Computed values

At the DFT (PBEsol) level, In_4/β-Si₃N₄(101̄0) with surface NH₂ and NH densities of 4.5 and 4.5 nm⁻², respectively (lowest form found, unreacted with the surface) (remark: the same calculation in r2SCAN+rVV10 missed its lab check; may include a change of the surface itself) shows an energy to detach one atom as an isolated adatom of 1.79 eV.